DFT-PBEsol run on silver scandium indium sulfide (Ag₂ScInS₄) (I4̄) finished: effective mass of electrons = 0.35 m₀
vdW-DF run on AlB2-type manganese diboride finished: net magnetization = 0.00 μB per atom [measured: saturation moment per atom = 0.0633 μB (AlB2 type)]
DFT-HSE06 run on NiCuIn4 (P4/mmm) finished: density of electronic states g(E) within roughly 0.2 eV on either side of the Fermi level = 0.282 states/eV per atom
DD-RSH-CAM run on rubidium magnesium gold selenide (RbMgAuSe₂) (P2/c) finished: calculated bandgap = 3.85 eV
DFT-r2SCAN run on Na4GaI5 (C2/m) finished: directional harmonic mean hole mass ⟨1/mh*⟩⁻¹ = 1.095 m₀
vdW-DF-cx run on Ga3AlPSb3 (Cm) (remark: doubtful: it includes the strain energy of another functional's geometry) finished: E_form = -0.17 eV atom⁻¹
DFT-HSE06 run on Ca₁₀MgCd intermetallic (I4/mmm) finished: V/N = 39.3 Å^3/atom
DFT-PBEsol run on Be5NbO6 (C2/m) (remark: doubtful: a missing or small moment may come from starting with too little spin, or none) finished: density of electronic states g(E) within roughly 0.4 eV on either side of the Fermi level = 0.354 states/eV per atom
optB88-vdW run on TiSn₃S₃Se₅ (P3m1), +1.6% strain along [11̄00], no Poisson relaxation (remark: doubtful: the cells may differ in a second way, such as a distortion that only some of them made, so their differences needn't come from the stated change) finished: calculated Eg^dir = 0.428 eV
DFT-HSE06 run on Lu₃ScS₄F₄ (I4mm) finished: highest zone-center phonon frequency of the computed cell = 402.6 1/cm, mixing energy relative to ScSF and LuSF in the P4/nmm structure = 10.89 meV per atom
DFT (LDA) run on Sc₂CF₂ (P3̄m1) (remark: doubtful) finished: directional harmonic mean hole mass ⟨1/mh*⟩⁻¹ = 1.045 m₀
DFT-r2SCAN run on PtSiS (Pca2₁), 10 GPa finished: low-frequency dielectric constant = 16.7